Compound	Space group	Method	States at the Fermi level per eV per atom of its element (Ca 3d)	States at the Fermi level per eV per atom of its element (Zn 3d)	States at the Fermi level per eV per atom of its element (Al 3p)
tetragonal Al2 Ca1 Zn2	I4/mmm	r²SCAN	0.37	0.010	0.38